Simulation summary

Crystal	Space group	Case	Theory	Remark	Result
ScAlCO	R-3m	(01-12) surface	DFT-r2SCAN	-	VBM depth below vacuum 3.6 eV
Zr$_{2}$WO$_{6}$(021) slab	C2/m	-	r2SCAN+U+rVV10	-	surface energy per unit area 1.3 J/m2
In2TeS4	I4/m	-	DFT-r2SCAN	-	volume 27 Å³ per atom
Sr$_{2}$F$_{5}$(0001) slab	R-3m	-	r2SCAN+rVV10	-	surface energy per unit area 0.4 J/m2
Al$_{2}$BiP	I-42d	-	DD-r2SCANH with spin-orbit coupling	-	calculated E$_{g}$ 1.3 eV
YMoN3	C2/c	(010) surface	DFT-r2SCAN	-	VBM depth below vacuum 5.8 eV
tantalum monoboride (TaB)	Cmcm	-	RPBE	−0.89 eV on another face	adsorption energy of atomic hydrogen at the GGA-RPBE level -0.432 eV
Ti3Pd7	C2/m	-	DFT-r2SCAN	the magnetic order is undecided	net spin moment 0.0 μB per atom
YPt$_{5}$	P6/mmm	-	DFT-r2SCAN	-	ρ 16.33 g cm⁻³; energy relative to competing phases -20 meV per atom; crystal binding energy relative to isolated atoms 6.16 eV atom⁻¹; Fermi-level density of states 0.66 per eV per atom
MgCd3S4	Pmn21	-	the study of doping limits (r2SCAN+rVV10, against HSE06's band edges)	-	p-type Fermi level limit above E$_{v}$ 0.09 eV; n-type Fermi-level limit below E$_{C}$ -0.50 eV; min(n-type doping limit below CBM, p-type doping limit above VBM) -0.50 eV
InSnSb	P3m1	-	the RPA on formation and cohesion (on r2SCAN's orbitals)	-	RPA cohesive energy 2.85 eV atom⁻¹
B3 magnesium selenide(110) slab	-	-	the study of adsorption in HSE06 (starting from r2SCAN's structures)	-	energy of oxygen adsorption with the Heyd–Scuseria–Ernzerhof (HSE06) functional 1.55 eV; energy of sulfur adsorption with the Heyd–Scuseria–Ernzerhof (HSE06) functional 0.70 eV; E$_{ads}$(O) − E$_{ads}$(S) (HSE06) 0.85 eV
Ho2RhCu	P21/m	-	r2SCAN+rVV10	4f levels left out	calculated E$_{g}$ 0.0 eV
L21 Co$_{2}$ZnGe	-	-	DFT-r2SCAN	-	largest atomic magnetic moment 0.76 μB; magnetisation μ$_{0M}$ 0.00 T; magnitude of the spin polarisation P at the Fermi energy 0.00 %; energy advantage of parallel spin alignment over the best alternative arrangement -33 meV per magnetic atom
Sc$_{11}$Cu$_{4}$Al$_{9}$	Cmmm	-	DFT-r2SCAN	-	ρ 3.75 g cm⁻³; energy relative to competing phases 2 meV per atom; crystal binding energy relative to isolated atoms 4.30 eV atom⁻¹; Fermi-level density of states 0.58 per eV per atom
Mg$_{2}$Ag$_{6}$Ga$_{3}$(100) slab	P-1	-	DFT-r2SCAN	-	surface energy per unit area 0.9 J/m2
Pd4B	C2/c	(100) surface	RPBE	-	adsorption energy of intact O$_{2}$ (RPBE) -0.20 eV
Y$_{2}$MnFeO$_{6}$	P2$_{1}$/c	-	r2SCAN+U	-	calculated minimum direct band gap 1.33 eV; calculated electronic band gap E$_{g}$ with SOC included 0.95 eV
La$_{3}$AlO$_{6}$	Cmc2$_{1}$	-	r2SCAN+rVV10	-	ρ 5.82 g cm⁻³; energy relative to competing phases 44 meV per atom; crystal binding energy relative to isolated atoms 7.03 eV atom⁻¹
In2AsP	P-4m2	-	DD-r2SCANH with spin-orbit coupling	-	DD-r²SCANH direct–fundamental gap difference E$_{g}$,dir − E$_{g}$ 0.00 eV
Sc$_{4}$Bi$_{2}$O	I4/mmm	-	r2SCAN+rVV10	-	shear modulus 39 GPa; modulus of elasticity in tension 101 GPa
BaMg4Si3	P4/mmm	-	DFT-r2SCAN	-	net spin moment 0.0 μB per atom
LaFeNi$_{8}$Ge$_{4}$	I4/mcm	-	DFT-r2SCAN	-	ρ 8.53 g cm⁻³; energy relative to competing phases 42 meV per atom; crystal binding energy relative to isolated atoms 4.74 eV atom⁻¹; Fermi-level density of states 0.67 per eV per atom
FeAl$_{15}$Sn$_{8}$O$_{32}$	P1	-	DFT-r2SCAN	-	shear modulus 34 GPa; modulus of elasticity in tension 86 GPa